Li<sub>3</sub>Mg<sub>2</sub>TaO<sub>6</sub> (space group Fddd, #70) was studied in r2SCAN, where its D<sub>calc</sub> equals 5.18 g/cc and its E<sub>coh</sub> equals 5.57 eV per atom.
Within r2SCAN+rVV10, GeSiO<sub>4</sub> (space group P3<sub>1</sub>21, #152) is found to have a D<sub>calc</sub> of 3.59 g/cc, an energy relative to competing phases of 62 meV atom⁻¹ and an E<sub>coh</sub> of 5.80 eV per atom.
CuNbO<sub>3</sub> (space group R-3, #148) was studied in r2SCAN, where its D<sub>calc</sub> equals 5.97 g/cc, its energy relative to competing phases equals 106 meV atom⁻¹ and its E<sub>coh</sub> equals 5.84 eV per atom.
Within r2SCAN+rVV10, K<sub>2</sub>Sn<sub>2</sub>O<sub>3</sub> (space group Pmna, #53) is found to have a D<sub>calc</sub> of 4.20 g/cc, an energy relative to competing phases of 8 meV atom⁻¹ and an E<sub>coh</sub> of 4.10 eV per atom. Experiment gives K2Sn2O3 (rhombohedral, R-3m) a density of 3.98 g/cm³.
Na3Er2IrS6 (space group C2/m) was studied in r2SCAN, where its D<sub>calc</sub> equals 5.31 g/cc and its energy relative to competing phases equals 78 meV atom⁻¹.
carborundum (SiC) (space group P-3m1, #164) (treated as non-magnetic) was studied in r2SCAN, where its D<sub>calc</sub> equals 3.19 g/cc and its E<sub>coh</sub> equals 6.37 eV per atom. When SiC (phase not stated) is measured, the density is 3.21 g/cm³ (platelets). When SiC (zinc blende, F-43m) is measured, the cohesive energy is 1185 kJ/mol.
Cu2HgSnTe4 (space group P21/m, monoclinic) (without spin polarization) was studied in r2SCAN+rVV10, where its D<sub>calc</sub> equals 6.75 g/cc, its E<sub>coh</sub> equals 2.92 eV per atom and its DOS at the Fermi level equals 0.054 per eV per atom. When Cu2HgSnTe4 (tetragonal, I-42m) is measured, the density is 6.81 g/cm³ (calculated from lattice parameters, X-ray diffraction).
Ca<sub>2</sub>CdS<sub>3</sub> (space group P-3m1, #164) was studied in r2SCAN+rVV10, where its D<sub>calc</sub> equals 3.66 g/cc, its energy relative to competing phases equals 29 meV atom⁻¹ and its E<sub>coh</sub> equals 4.38 eV per atom.
Be<sub>2</sub>PN<sub>3</sub> (space group Cc, #9) was studied in r2SCAN, where its D<sub>calc</sub> equals 3.24 g/cc and its E<sub>coh</sub> equals 5.39 eV per atom.
La<sub>7</sub>C<sub>36</sub>O<sub>6</sub> (space group P-31m, #162) was studied in r2SCAN+rVV10, where its D<sub>calc</sub> equals 4.20 g/cc, its energy relative to competing phases equals 32 meV atom⁻¹, its E<sub>coh</sub> equals 7.42 eV per atom and its DOS at the Fermi level equals 0.20 per eV per atom.
Ba<sub>2</sub>Sr<sub>4</sub>NiCoFeMo<sub>3</sub>O<sub>18</sub> (space group P3, #143) was studied in r2SCAN, where its D<sub>calc</sub> equals 6.09 g/cc, its energy relative to competing phases equals 16 meV atom⁻¹, its E<sub>coh</sub> equals 5.65 eV per atom and its DOS at the Fermi level equals 0.12 per eV per atom.
GdHf6NbO16 (space group P1) was studied in r2SCAN, where its D<sub>calc</sub> equals 9.31 g/cc, its energy relative to competing phases equals 47 meV atom⁻¹ and its E<sub>coh</sub> equals 7.58 eV per atom.
Within r2SCAN, aluminium orthoborate (AlBO<sub>3</sub>) (space group C2/c, #15) is found to have a D<sub>calc</sub> of 3.81 g/cc and an E<sub>coh</sub> of 6.57 eV per atom.
Within r2SCAN, Th<sub>3</sub>As<sub>5</sub>S (space group Pmmn, #59) is found to have a D<sub>calc</sub> of 8.58 g/cc, an energy relative to competing phases of -3 meV atom⁻¹, an E<sub>coh</sub> of 5.34 eV per atom and a DOS at the Fermi level of 0.23 per eV per atom.
Within r2SCAN+rVV10, Mg<sub>3</sub>CdTe<sub>4</sub> (space group I-42m, #121) is found to have a D<sub>calc</sub> of 4.29 g/cc, an energy relative to competing phases of 2 meV atom⁻¹ and an E<sub>coh</sub> of 3.00 eV per atom.
AsTeSe (space group C2/m) was studied in r2SCAN+rVV10, where its D<sub>calc</sub> equals 5.52 g/cc, its energy relative to competing phases equals 38 meV atom⁻¹ and its E<sub>coh</sub> equals 2.80 eV per atom.
La2CdP4 (space group P21) was studied in r2SCAN, where its D<sub>calc</sub> equals 5.12 g/cc and its E<sub>coh</sub> equals 4.29 eV per atom.
Ta6Sn3C4 (space group P-6m2) was studied in r2SCAN, where its D<sub>calc</sub> equals 12.17 g/cc, its energy relative to competing phases equals 134 meV atom⁻¹, its E<sub>coh</sub> equals 7.18 eV per atom and its DOS at the Fermi level equals 0.30 per eV per atom.
Within r2SCAN+rVV10, Al2SbTe (space group P-3m1) is found to have a D<sub>calc</sub> of 4.12 g/cc, an energy relative to competing phases of 46 meV atom⁻¹ and an E<sub>coh</sub> of 3.49 eV per atom.
Cu<sub>2</sub>CdGe<sub>3</sub>S<sub>8</sub> (space group R-3m, #166) was studied in r2SCAN, where its D<sub>calc</sub> equals 4.22 g/cc, its energy relative to competing phases equals 111 meV atom⁻¹ and its E<sub>coh</sub> equals 3.50 eV per atom.
Within r2SCAN, ZrNi (space group Pnma) is found to have a D<sub>calc</sub> of 7.52 g/cc, an energy relative to competing phases of 11 meV atom⁻¹, an E<sub>coh</sub> of 5.62 eV per atom and a DOS at the Fermi level of 0.58 per eV per atom. In experiments on ZrNi (B33 (CrB type), Cmcm), the cohesive energy is 5.88 eV per atom.
cobalt monoboride (CoB) (space group Cmcm, #63) was studied in r2SCAN, where its D<sub>calc</sub> equals 7.58 g/cc, its energy relative to competing phases equals 20 meV atom⁻¹, its E<sub>coh</sub> equals 5.73 eV per atom and its DOS at the Fermi level equals 0.30 per eV per atom. Measurements on CoB (orthorhombic, Pnma) find a density of 7.25 g/cm³.
Ti3VIr2O (space group Fd-3m) was studied in r2SCAN, where its D<sub>calc</sub> equals 10.41 g/cc, its energy relative to competing phases equals 34 meV atom⁻¹, its E<sub>coh</sub> equals 6.48 eV per atom and its DOS at the Fermi level equals 0.53 per eV per atom.
Ni<sub>6</sub>VO<sub>8</sub> (space group Fm-3m, #225) was studied in r2SCAN+U, where its D<sub>calc</sub> equals 6.05 g/cc and its energy relative to competing phases equals 48 meV atom⁻¹.